Simulation summary

Cu3AsSe4 (P-43m); r²SCAN (remark: without LO-TO splitting); highest-frequency Γ mode without LO–TO splitting: 214 cm⁻¹
MnGa<sub>2</sub>O<sub>4</sub> (I-4, No. 82); AM05; net magnetic moment μ: 0.71 μB per atom
Rh<sub>3</sub>Cu<sub>2</sub>In (P4/mmm, No. 123), on the lattice of Rh3Zn2In; GGA-PBEsol; orientationally averaged ρλ figure of merit: 9.342 10⁻¹⁶ Ω m²; ab-plane ρ × λ: 8.767 10⁻¹⁶ Ω m²; ρλ along the c-axis: 10.75 10⁻¹⁶ Ω m²
Hf<sub>5</sub>Ni<sub>3</sub> (P4/mmm, No. 123); PBEsol+SOC; mean density of states in a window of roughly ±0.2 eV centred on E<sub>F</sub>: 0.918 states/eV per atom